DFT results

- 4H-carborundum, substitutional erbium on the carbon site, 4H, C(k) site, q = +2, 1 unpaired e⁻, off-center Er, no phonon-carrier scattering, n_def = 1×10²⁰ cm⁻³: PBEsol (partly with r2SCAN force constants) + T-matrix and Boltzmann transport (remark: the same calculation in r2SCAN missed its lab check on dopants that give free carriers; the defect's scattering is probably a little low; leaves out scattering by the defect's spin or reorientation; from a small supercell, whose images affect the defect strongly) mean phonon-defect scattering rate at 2 THz (force-constant perturbation only) 0.82 ns⁻¹, mean phonon-defect scattering rate at 3 THz (force-constant perturbation only) 6.1 ns⁻¹, mean phonon-defect scattering rate at 4 THz (force-constant perturbation only) 120 ns⁻¹, mean phonon-defect scattering rate at 6 THz (force-constant perturbation only) 120 ns⁻¹, mean phonon-defect scattering rate at 8 THz (force-constant perturbation only) 220 ns⁻¹, mean phonon-defect scattering rate at 12 THz (force-constant perturbation only) 240 ns⁻¹